DFT results

r²SCAN gives Mo-doped Zn₂SnO₄ (P₄₁₂₂), 12.5% Mo_Zn, 3.1×10²¹ cm⁻³ (supercell with periodic neutral dopants, first shell 6 O, lattice vectors of the undoped host (r2SCAN), local symmetry 2) (remark: not checked against measurements) an average first-shell distance around molybdenum of 2.117 Å, a shortest bond length around Mo of 2.094 Å, a maximum nearest-neighbor (NN) distance d_max of Mo of 2.144 Å, a magnitude of the Mo off-centring from the lattice site of 0.06 Å, a total magnetic moment per dopant of 3 Bohr magnetons and a mean radius R1 of the replaced atom's first coordination shell in the dopant-free host of 2.123 Å.